First-principles data

Task: estimate the LDA result for Ti3Mo2 in R-3m.
Answer: density of states within about 0.2 eV of the Fermi energy 1.297 states/eV per atom

Task: estimate the PBEsol+D4 result for Al3Te2Se2 in C2/m (+1.5% biaxial strain in the (100) plane, other dimensions held).
Answer: density of states within about 0.2 eV of the Fermi energy 0.220 states/eV per atom, strain energy per atom 4.205 meV/atom and average in-plane normal stress (+ tensile, − compressive) 1.928 GPa

Q: What does r2SCAN+SOC give for Hf6CSb in R-3?
A: The density of states within about 0.2 eV of the Fermi energy is 0.434 states/eV per atom.

Task: estimate the LDA result for BiInAu2Ni in P3m1.
Answer: density of states within about 0.2 eV of the Fermi energy 0.537 states/eV per atom